When Sr2CdB2O6 (C2/m) is calculated with HISS, the θD from the mean sound velocity is 433.6 K. When cubic trisodium antimonide (-0.5% uniaxial strain along [001]) is calculated with vdW-DF-cx, the calculated bandgap is 0.50 eV. When Na3Sb (hexagonal, Na3As type, P63/mmc) is measured, the band gap is 1.1 eV (n-type). When Bi2GaInS2 (#8) (+1.12% shear strain between [001] and [010]) is calculated with HSEsol+SOC, the calculated smallest direct gap is 0.429 eV. We ran r²SCAN on HfSrP2O8 (#164) and found that its lowest optical phonon frequency at Γ (imaginary shown as negative) is -36.11 cm⁻¹, its direction-averaged optical dielectric constant is 2.887, its zero-frequency electronic refractive index (directional average) is 1.699 and its birefringence (ne − no) is 0.005. We ran LDA on MnSi2 (P6422) and found that its ΔEf is -0.36 eV atom⁻¹. When PbHf3O8 (#215) is calculated with r²SCAN (remark: without LO-TO splitting), the maximum zone-center phonon frequency (no LO-TO splitting) is 687 cm⁻¹. We ran r2SCAN+rVV10 on Zn5PbS4Te2 (#8) and found that its mean atomic volume is 24.0 Å3/atom. We ran HSE06 on B2 rhodium aluminide (-2% biaxial strain in the (110) plane) and found that its electronic density of states near the Fermi level (within about 0.2 eV) is 0.170 states/eV per atom, its average electron speed at the Fermi level is 7.934 10⁵ m/s, its strain energy is 14.60 meV/atom and its average in-plane stress (σxx + σyy)/2 (tensile > 0) is -9.473 GPa. We ran r2SCAN+D3(BJ) on WTaHf2S4Se4 (#12) and found that its electronic density of states near the Fermi level (within about 0.4 eV) is 0.435 states/eV per atom. We ran PBEsol on AlNiFeTi (#216) and found that its electronic density of states near the Fermi level (within about 0.2 eV) is 0.815 states/eV per atom, its average electron speed at the Fermi level is 2.716 10⁵ m/s, its spin polarisation of the electronic states near the Fermi level is 0.70 %, its Voigt–Reuss–Hill shear modulus is 70.13 GPa, its modulus of elasticity (Hill average) is 187.0 GPa and its single-crystal elastic constant C11 is 230.6 GPa. When AlBN2 (#160) (at 20 GPa) is calculated with PBEsol (remark: doubtful), the κph ∥ c at 300 K is 69.31 W m⁻¹ K⁻¹. When Zn3Mg2S2Te3 (#160) is calculated with PBEsol (remark: without LO-TO splitting), the maximum zone-center phonon frequency (no LO-TO splitting) is 327 cm⁻¹. When Y2ScInN4 (P4/mmm) (-1.5% biaxial strain in the (001) plane, other dimensions held) is calculated with PET-MAD-S 1.6 (machine-learned potential), the lowest optical phonon frequency at Γ (imaginary shown as negative) is -101.0 cm⁻¹. When BaCuSn (P-6m2) is calculated with r²SCAN, the ΔEf is -0.44 eV atom⁻¹. We ran PBEsol on Mg4SrSO4 (#12) and found that its effective mass of electrons is 0.30 mₑ. When fcc calcium metal is calculated with LDA, the electronic density of states near the Fermi level (within about 0.2 eV) is 1.239 states/eV per atom, the average electron speed at the Fermi level is 3.170 10⁵ m/s, the Voigt–Reuss–Hill shear modulus is 7.49 GPa, the modulus of elasticity (Hill average) is 19.89 GPa, the single-crystal elastic constant C11 is 23.84 GPa and the single-crystal elastic constant C12 is 16.85 GPa. As measured, it has a shear modulus of 7.9 GPa, a Young's modulus of 21 GPa (fcc), a C11 of 22.8 GPa (single crystal) and a C12 of 16 GPa (single crystal). We ran r²SCAN on LaZnPN (R3m) and found that its ΔEf is -0.83 eV atom⁻¹. When Lu4CS2 (#65) is calculated with SevenNet-l3i5 (machine-learned potential), the lowest optical phonon frequency at Γ (imaginary shown as negative) is 72.66 cm⁻¹. We ran OFR2 on ditantalum silicide (Ta2Si) (#140) (+2.4% biaxial strain in the (110) plane, other dimensions held) and found that its electronic density of states near the Fermi level (within about 0.2 eV) is 0.563 states/eV per atom, its strain energy is 28.26 meV/atom and its average in-plane stress (σxx + σyy)/2 (tensile > 0) is 11.41 GPa. We ran G0W0+BSE on Nb2Sn2O7 (#12) and found that its n_BSE(589 nm) is 2.541. We ran SevenNet-l3i5 (machine-learned potential) on Ta2CoAl3 (R-3m) and found that its mean atomic volume is 14.7 Å3/atom. We ran PET-OMat-S (machine-learned potential) on Nb2Au (I4/mcm) and found that its Voigt–Reuss–Hill shear modulus is 45.68 GPa, its modulus of elasticity (Hill average) is 126.0 GPa, its single-crystal elastic constant C11 is 242.3 GPa, its single-crystal elastic constant C12 is 133.5 GPa, its single-crystal elastic constant C13 is 137.0 GPa and its single-crystal elastic constant C33 is 256.1 GPa. When AlGaY2 (#225) is calculated with PBEsol, the lowest optical phonon frequency at Γ (imaginary shown as negative) is 151.6 cm⁻¹. When LuMnNO (P4/mmm) is calculated with r2SCAN+SOC (remark: not the ground state), the total magnetic moment per atom is 1.23 μB/atom.